amorphous gallium-zinc oxide (1:2 Ga:Zn), O atom (bonded to 4 Zn; 3.67 Å from the defect) at an O vacancy (charge +2; the missing O was bonded to 1 Ga and 2 Zn; nearest metals Zn at 2.4 Å, Ga at 2.4 Å, Zn at 3.0 Å, Zn at 3.2 Å and Zn at 3.5 Å) / r²SCAN (remark: such values missed their lab check; a learned potential made the glass) / electric quadrupole coupling constant C_Q of the O-17 nucleus: -2.70 MHz / quadrupolar asymmetry parameter η_Q: 0.72
amorphous In-Ga oxide (In:Ga = 1:2), O atom (bonded to 3 In and 1 Ga; to 2 In and 1 Ga without the defect; 2.89 Å from the defect) at interstitial H (charge -1; as a hydroxyl; nearest metals In at 2.5 Å, In at 2.5 Å, Ga at 2.5 Å, Ga at 2.6 Å and In at 2.6 Å) / LAK on r2SCAN geometries (remark: such values missed their lab check; a learned potential made the glass; metals trap two of the electrons, and in HSE06 such forms are almost never as stable as charge +1) / electric quadrupole coupling constant C_Q of the O-17 nucleus: 2.66 MHz
amorphous gallium-zinc oxide (5:1 Ga:Zn), O atom (bonded to 4 Ga; 3.04 Å from the defect) at an O vacancy holding one H (charge -1; as H on metal; the missing O was bonded to 2 Ga and 1 Zn; nearest metals Ga at 1.4 Å, Ga at 1.8 Å, Zn at 2.8 Å, Ga at 3.2 Å and Ga at 3.3 Å) / LAK on r2SCAN geometries (remark: such values missed their lab check; a learned potential made the glass; metals trap two of the electrons) / electric quadrupole coupling constant C_Q of the O-17 nucleus: 2.32 MHz
amorphous gallium-zinc oxide (2:1 Ga:Zn), O atom (bonded to 3 Ga at 1.81 to 2.07 Å), defect-free, quenched sample 8 / LAK on r2SCAN geometries (remark: such values missed their lab check; a learned potential made the glass; the sign means little, as η is near 1) / electric quadrupole coupling constant C_Q of the O-17 nucleus: -5.15 MHz
amorphous indium-zinc oxide (2:1 In:Zn), O atom (bonded to 3 In; to 3 In and 1 Zn without the defect; 2.40 Å from the defect) at an O vacancy (charge +2; the missing O was bonded to 4 In; nearest metals In at 2.3 Å, In at 2.4 Å, In at 2.5 Å, In at 2.8 Å and Zn at 3.4 Å) / HSE06 on r2SCAN geometries (remark: such values missed their lab check; a learned potential made the glass) / electric quadrupole coupling constant C_Q of the O-17 nucleus: 5.12 MHz